DFT results

Task: estimate the r²SCAN result for a (110)-oriented TiW4B6 surface (Cmmm) (outermost layer W, subsurface B and B).
Answer: work function 4.60 eV

Task: estimate the r²SCAN result for a (101)-oriented ZnIn4Ga surface (I422) (outermost layer a half-occupied layer of In, subsurface In and Zn).
Answer: work function 4.01 eV

Task: estimate the r²SCAN result for a (001)-oriented NiPt3 surface (P4/mmm) (outermost layer Pt, subsurface Pt and Ni).
Answer: work function 5.78 eV

Task: estimate the r²SCAN result for a (110)-oriented Ca4RhAg surface (C2/c) (outermost layer Ag, subsurface Ca).
Answer: work function 2.94 eV

Task: estimate the r²SCAN result for the (10-12) surface of ErCuGe (P63mc) (ending in half a plane of Cu over Ge and 2 Er).
Answer: work function 3.51 eV

Q: What does r²SCAN give for the (101) surface of CaMgAu (Pnma) (ending in CaAu over Ca)?
A: The work function is 2.94 eV.

Q: What does r²SCAN give for the (100) surface of Ti4CN3 (Pm-3m) (ending in Ti2CN over Ti2N2)?
A: The work function is 3.39 eV.

Task: estimate the r²SCAN result for a (010)-oriented Cr4AlB6 MAB phase surface (outermost layer Al, subsurface Cr).
Answer: work function 4.06 eV

Q: What does r²SCAN give for a (010)-oriented Y2Ir5B4 surface (Fmmm) (outermost layer 2 B, subsurface 4 Ir)?
A: The work function is 5.15 eV.

Q: What does r²SCAN give for a (111)-oriented B2 MgAg surface (outermost layer Ag, subsurface Mg)?
A: The work function is 3.91 eV.

Task: estimate the r²SCAN result for a (10-11)-oriented V2CP MAX phase surface (P63/mmc) (outermost layer P, subsurface V and C).
Answer: work function 4.76 eV

Task: estimate the r²SCAN result for the (100) surface of Pd3Pt2Ag (P4/mmm) (ending in Pt (out of Pt2Ag) over 2 Pd (out of 3 Pd) and Pt2Ag).
Answer: work function 5.14 eV

Task: estimate the r²SCAN result for a (110)-oriented CuMnFeS4 surface (P4122) (outermost layer Cu, subsurface Mn2Fe2S8).
Answer: work function 5.74 eV

Q: What does r²SCAN give for a (100)-oriented Sc5MgCo4 surface (P4/mmm) (outermost layer 5 Sc, subsurface MgCo4)?
A: The work function is 3.35 eV.

Task: estimate the r²SCAN result for a (100)-oriented Ru2AlSn surface (Fm-3m) (outermost layer a half-occupied layer of Ru, subsurface AlSn).
Answer: work function 3.97 eV

Q: What does r²SCAN give for a (10-11)-oriented NiTa3S6 surface (P6322) (outermost layer S, subsurface Ta, S, S, Ta, S and Ni)?
A: The work function is 4.55 eV.